How well do first-principles methods describe Zn2InAlO5 (P63/mmc)?

### Lattice constant c
| source | value | notes |
|---|---|---|
| r2SCAN | 22.34 Å | calculated |
| PBEsol | 22.34 Å | calculated |
| expt. | 22.56 Å | (1,2)-type |

### Lattice constant a
| source | value | notes |
|---|---|---|
| PBEsol | 3.258 Å | calculated |
| r2SCAN | 3.249 Å | calculated |
| expt. | 3.295 Å | (1,2)-type |